Computed values

Compound  Symmetry  Method  Result
calcium metatantalate  P-31m  r2SCAN  density of states effective mass for electrons 3.8 m_0; 300 K effective density of conduction-band states NC 1.9e+20 cm^-3; energy difference between the first and second conduction bands 0.12 eV; hole effective mass 3.5 m_0; density of states effective mass of holes 9.2 m_0; NV (300 K) 7e+20 cm^-3
dicalcium silicate  C2/c  r2SCAN  density of states effective mass for electrons 0.53 m_0; 300 K effective density of conduction-band states NC 9.5e+18 cm^-3; energy difference between the first and second conduction bands 1.31 eV; hole effective mass 4.2 m_0; density of states effective mass of holes 7.6 m_0; NV (300 K) 5.3e+20 cm^-3
ZnGaAlTe2Se2  P1  r2SCAN+rVV10  density of states effective mass for electrons 0.48 m_0; 300 K effective density of conduction-band states NC 8.4e+18 cm^-3; energy difference between the first and second conduction bands 0.57 eV; hole effective mass 0.52 m_0; density of states effective mass of holes 1.3 m_0; NV (300 K) 3.9e+19 cm^-3
Na2CaFeCl6  P1  r2SCAN+U  density of states effective mass for electrons 8.6 m_0; 300 K effective density of conduction-band states NC 6.4e+20 cm^-3; energy separation to the next conduction band of the same spin 0.04 eV; separation between Ec↑ and Ec↓ 1.38 eV; hole effective mass 20 m_0; density of states effective mass of holes 14 m_0